Simulation summary

## AgCdBeBS4 (I-4), element: Ag
r2SCAN, initial state alone results
site-averaged Ag 3d5/2 BE (initial-state approximation): 366.55 eV
site-to-site spread (max − min) of Ag 3d5/2 binding energies in the initial-state approximation: 0.00 eV

## LiAgCdSiS4 (I-4), element: Ag
r2SCAN, initial state alone results
site-averaged Ag 3d5/2 BE (initial-state approximation): 366.16 eV
site-to-site spread (max − min) of Ag 3d5/2 binding energies in the initial-state approximation: 0.00 eV